Computed values

We ran r2SCAN+rVV10 on AuSn(101̄1)/manganese(II) oxide (100) (remark: this method failed a lab check: work of separation) and found that its interfacial work of separation is 0.87 J m⁻².

When gallium phosphide (100)/bismuth indate (100) is calculated with r2SCAN+rVV10, the interfacial work of separation is 1.20 J m⁻² and the interface dipole (ID) is 0.34 eV.

We ran r2SCAN+rVV10 on PtIn₂(110)/BaAu₂P₄(001) (remark: this method failed a lab check: work of separation) and found that its interfacial work of separation is 1.47 J m⁻².

We ran r2SCAN+rVV10 on dimolybdenum carbide (101) (ζ-Fe2N type) with a lanthanum(001) overlayer (remark: this method failed its lab check) and found that its interfacial work of separation is 3.22 J m⁻², its work of adhesion (capped at twice the metal surface energy) is 1.78 J m⁻² and its θ_c is 0 degrees.

We ran r2SCAN+rVV10 on bismuth ruthenate (100)/tungsten disilicide (001) (remark: the work of separation and contact potential missed their lab checks) and found that its interfacial work of separation is 2.14 J m⁻² and its work function difference (Bi₂Ru₂O₇ minus WSi₂) is 0.38 eV.

When platinum silicide (100)/trigonal germanium dioxide (101̄0) is calculated with r2SCAN+rVV10 (remark: this method failed a lab check: work of separation), the interfacial work of separation is 1.89 J m⁻².

We ran r2SCAN+rVV10 on copper tantalum sulfide (110)/bismuth ferrite (112̄0) and found that its interfacial work of separation is 0.80 J m⁻² and its interface dipole (ID) is 1.53 eV.

When tantalum phosphide (001)/germanium selenide (100) is calculated with r2SCAN+rVV10 (remark: this method failed a lab check: work of separation), the interfacial work of separation is 0.97 J m⁻².

When Pd₃S(001)/Ag₂BaSnS₄(100) is calculated with r2SCAN+rVV10 (remark: this method failed a lab check: work of separation), the interfacial work of separation is 1.04 J m⁻².

We ran r2SCAN+rVV10 on zirconium nitride (100)/tantalum nitride (112̄0) [P6̄2m] and found that its interfacial work of separation is 2.69 J m⁻² and its work function difference (ZrN minus TaN) is -3.01 eV.

When lithium tantalate (112̄0) (lithium niobate type) with a chromium(110) overlayer is calculated with r2SCAN+rVV10 (remark: this method failed a lab check: a work of adhesion's change between two substrates), the interfacial work of separation is 1.80 J m⁻², the work of adhesion (capped at twice the metal surface energy) is 1.80 J m⁻² and the θ_c is 115 degrees.

When calcium magnesium nitride (0001)/CaPtO₃(001) is calculated with r2SCAN+rVV10, the interfacial work of separation is 2.92 J m⁻² and the interface dipole (ID) is -3.17 eV.

When silica(100) [I4̄2d]/barium hexafluorostannate (011̄2) is calculated with r2SCAN+rVV10, the interfacial work of separation is 1.38 J m⁻² and the interface dipole (ID) is -0.33 eV.

We ran r2SCAN+rVV10 on carbon(0001) (graphite structure) with a nickel monoaluminide (110) overlayer (remark: this method failed its lab check) and found that its interfacial work of separation is 0.37 J m⁻² and its work of adhesion (capped at twice the metal surface energy) is 0.37 J m⁻².

We ran r2SCAN+rVV10 on P42/nmc ZrO2(001) on P-43m Cu3TaS4(100) and found that its interfacial work of separation is 0.29 J m⁻² and its interface dipole (ID) is -1.42 eV.

When P63/mmc SrCuAs(10-10) on Fddd BaAu2P4(001) is calculated with r2SCAN+rVV10, the interfacial work of separation is 1.20 J m⁻² and the interface dipole (ID) is -0.78 eV.

When scandium(III) sulfide (001)/cubic carbon(110) is calculated with r2SCAN+rVV10, the interfacial work of separation is 1.10 J m⁻² and the interface dipole (ID) is -0.63 eV.

When titanium dioxide (110) (rutile structure) with a rhodium(111) overlayer is calculated with r2SCAN+rVV10 (remark: this method failed a lab check: a work of adhesion's change between two substrates), the interfacial work of separation is 1.02 J m⁻², the work of adhesion (capped at twice the metal surface energy) is 1.02 J m⁻² and the θ_c is 128 degrees.

When P-43m Cu3TaTe4(110) on Pm-3m CsCl(110) is calculated with r2SCAN+rVV10, the interfacial work of separation is 0.35 J m⁻².

We ran r2SCAN+rVV10 on Cm ScAl3N4(010) [wurtzite (11-20)] on Fd-3m Si(111) and found that its interfacial work of separation is 1.91 J m⁻² and its interface dipole (ID) is -1.70 eV.

When Cu₃Sn(100)/silica(100) [I4̄2d] is calculated with r2SCAN+rVV10 (remark: this method failed a lab check: work of separation), the interfacial work of separation is 0.49 J m⁻².

We ran r2SCAN+rVV10 on Lu₂WO₆(001)/lead selenide (110) and found that its interfacial work of separation is 0.68 J m⁻² and its interface dipole (ID) is -0.21 eV.

We ran r2SCAN+rVV10 on tantalum arsenide (001)/Bi₁₂GeO₂₀(100) (remark: this method failed a lab check: work of separation) and found that its interfacial work of separation is 1.38 J m⁻².

When sodium yttrium sulfide (101̄4)/CZTSe(001) is calculated with r2SCAN+rVV10, the interfacial work of separation is 0.74 J m⁻², the d_min (film–substrate) is 2.19 Å and the interface dipole (ID) is -0.95 eV.

We ran r2SCAN+rVV10 on bismuth phosphate (101̄0)/boron phosphate (100) and found that its interfacial work of separation is 1.03 J m⁻² and its interface dipole (ID) is -1.11 eV.

We ran r2SCAN+rVV10 on P3221 SiO2(01-11) on Pnma Sr3SiO(010) and found that its interfacial work of separation is 2.02 J m⁻² and its interface dipole (ID) is 1.39 eV.

We ran r2SCAN+rVV10 on indium(110)/trigonal silica(011̄1) (remark: this method failed a lab check: work of separation) and found that its interfacial work of separation is 0.48 J m⁻².

When Cmcm Pd3S(001) on R3m Sb2TeSe2(0001) is calculated with r2SCAN+rVV10 (remark: this method failed a lab check: work of separation), the interfacial work of separation is 1.18 J m⁻².

We ran r2SCAN+rVV10 on AlInAs₂(001) [zincblende (100)]/platinum diphosphide (100) and found that its interfacial work of separation is 1.60 J m⁻².

We ran r2SCAN+rVV10 on silicon(111)/SrCaGe(100) and found that its interfacial work of separation is 1.42 J m⁻² and its interface dipole (ID) is 2.54 eV.

We ran r2SCAN+rVV10 on aluminum phosphate (101̄2) (berlinite type) with a silver(001) overlayer (remark: this method failed a lab check: a work of adhesion's change between two substrates) and found that its interfacial work of separation is 0.41 J m⁻², its work of adhesion (capped at twice the metal surface energy) is 0.41 J m⁻² and its θ_c is 133 degrees.

When niobium phosphide (001)/lithium zinc nitride (110) is calculated with r2SCAN+rVV10 (remark: this method failed a lab check: work of separation), the interfacial work of separation is 1.90 J m⁻².